Q: What does r2SCAN meta-GGA give for the (100) LaPd₂Ge₂ surface [I4/mmm] (slab thickness = 4.3 Å)?
A: The γ_surf is 1.22 J/m^2.

Q: What does DFT-LDA give for the (112̄0) Ge₃C surface [R3m] (slab thickness = 5.4 Å)?
A: The work function φ is 4.88 eV.

Q: What does B3LYP give for the (11-20) surface of Al2AsBi [P3m1] (10.7 Å film)?
A: The VBM depth below vacuum is 5.03 eV.

Task: estimate the r2SCAN meta-GGA result for CsRb₃Na₂O₆ [Pmm2].
Answer: atomic volume 20.5 A^3/atom

Task: estimate the DFT (PBE) result for the (11-20) surface of IrNi3 [R-3m] (6.5 Å film).
Answer: γ_surf 2.27 J/m^2

Q: What does r2SCAN+D3(BJ) give for Sb₃GaSe₂S₂Te₂ [Cm]?
A: The average electron effective mass is 0.36 m₀.

Task: estimate the PET-OMat-S (machine-learned potential) result for a sheet of MoReS4 [C2/m] (1 layer) (remark: doubtful: it includes the strain energy of another functional's geometry).
Answer: heat of formation -0.63 eV per atom

Q: What does MACE-MPA-0 (machine-learned potential) give for a neutral missing germanium atom (site 2 of 3) in Sn₂Ge₃Si₇ [P3m1] (36-atom cell, chemical potentials of the pure elements)?
A: The E_form is 2.69 eV.

Q: What does MACE-MPA-0 (machine-learned potential) give for a neutral missing indium atom (site 2 of 2) in In₂Ga₃AlP₆ [P1] (24-atom cell, chemical potentials of the pure elements)?
A: The E_form is 2.76 eV.

Task: estimate the DFT (PBE) result for a slab model of the (001) surface of In (ca. 13 Å thick, outermost indium exchanged for molybdenum) (remark: doubtful).
Answer: DOS within ~0.2 eV of E_F 0.806 states/eV per atom

Task: estimate the DFT (PBEsol) result for Ta2NbSi6 [C222].
Answer: atomic volume 14.3 A^3/atom

Q: What does DFT (PBE) give for tin at the titanium position in TiO₂ [Pnma] (substitution level 1/8) (remark: doubtful)?
A: The cell length a is 6.036 angstrom, the cell length c is 9.136 angstrom and the relative change in volume per atom is 2.854 %.

Task: estimate the PBE+D3(BJ) result for a two-dimensional structure of TiSnSe₄ [C2/m] (3-layer-thick film).
Answer: work function φ 5.70 eV

Q: What does MACE-MPA-0 (machine-learned potential) give for Ni4SnSi3 [Pmm2] (remark: doubtful: it relaxed to a cell whose proportions differ from the given one's by over 8%)?
A: The atomic volume is 12.8 A^3/atom.

Task: estimate the DFT-LDA result for a neutral missing carbon atom (site 1 of 3) in GeSi₃C₃Sn [P3m1] (32 atoms/cell).
Answer: DOS within ~0.4 eV of E_F 0.126 states/eV per atom

Q: What does PBE0@PBE give for the (001) surface of BaGeO3 [P212121] (19.3 Å film) (remark: doubtful: the k-mesh, or the interpolation on it, may be too coarse)?
A: The computed band gap E_g is 5.89 eV.

Task: estimate the DFT (PBEsol) result for a neutral yttrium antisite on the tantalum site (site 2 of 2) in LaYTa₂O₈ [P2] (24-atom cell, chemical potentials of the pure elements) (remark: doubtful).
Answer: E_form 3.96 eV

Task: estimate the DFT (PBEsol) result for the (110) Ga₂SbBi surface [I4̄2d] (slab thickness = 8.9 Å) (remark: doubtful: it includes the strain energy of another functional's geometry).
Answer: γ_surf 0.47 J/m^2

Task: estimate the PBE+U result for alpha-FeSO₄.
Answer: max. atomic spin moment m_s 3.617 μ_B
Experimentally, it has an ordered moment of 4.1 μB (CrVO4 type, for Fe).

Q: What does DFT (PBEsol) give for silver at the copper position in La₂CuAl₇ [P4mm] (substitution level 1/4)?
A: The substitution energy is 0.14 eV.

Q: What does DFT (PBE) give for the (110) surface of PtPdNi2 [Pmmm] (6.5 Å film)?
A: The computed band gap E_g is 0.00 eV.

Q: What does DFT (PBEsol) give for tungsten at the niobium position in ordered TiTa₀.₅Nb₀.₅Ru₂ [R3̄m] (substitution level 1/4)?
A: The DOS within ~0.4 eV of E_F is 1.107 states/eV per atom.

Task: estimate the DFT (PBE) result for PdTeSe [P3m1].
Answer: DOS within ~0.4 eV of E_F 0.412 states/eV per atom

Task: estimate the HSE06@PBE result for the (112̄0) PbCdSeTe surface [R3m] (slab thickness = 4.4 Å).
Answer: computed band gap E_g 2.68 eV

Q: What does r2SCAN meta-GGA give for the (001) surface of Mg4Ni3 [C2/m] (5.3 Å film)?
A: The ⟨d_NN⟩ is 2.434 angstrom, the film thickness (nucleus to nucleus) is 3.400 angstrom and the closest atom–atom distance is 2.237 angstrom.

Task: estimate the DFT (PBEsol) result for the (010) surface of ZrTiSi4 [Amm2] (5.4 Å film).
Answer: work function φ 4.44 eV

Task: estimate the MACE-MPA-0 (machine-learned potential) result for Si₇C [P4̄3m].
Answer: aggregate shear-wave velocity V_S 3.959 km/s and Debye temperature from elastic constants 508.3 K

Task: estimate the DFT (PBE) result for gold at the magnesium position (site 1 of 2) in olivine-type Mg₂SnS₄ (substitution level 1/8).
Answer: cell length a 13.04 angstrom, unit-cell edge length b 7.648 angstrom, cell length c 6.304 angstrom, average distance from the dopant site to its 6 nearest neighbors 2.704 angstrom and relative change in volume per atom 0.771 %

Q: What does DFT-LDA give for the (11-20) surface of rhombohedral Bi [R-3m] (6.9 Å film) (remark: doubtful: it includes the strain energy of another functional's geometry)?
A: The γ_surf is 0.52 J/m^2.
In experiments on Bi (phase not stated), the mean surface energy is 0.5 J/m² (513 K).

Task: estimate the PBE+D3(BJ) result for ZrSn₂PtSe₈ [P2/m].
Answer: lowest ω_opt(Γ) (< 0 if imaginary) -91.27 cm^-1

Q: What does DFT (PBE) give for Pb substituting for Sc in ScB3O6 [C2] (1 in 4)?
A: The cell length a is 6.198 angstrom, the unit-cell edge length b is 6.045 angstrom, the cell length c is 6.625 angstrom, the average distance from the dopant site to its 6 nearest neighbors is 2.376 angstrom and the relative change in volume per atom is 3.999 %.

Q: What does DFT-LDA give for tin at the zirconium position in ordered Hf₀.₄Zr₀.₂Ti₀.₄N [R3m] (substitution level 1/4)?
A: The substitution energy is 6.75 eV.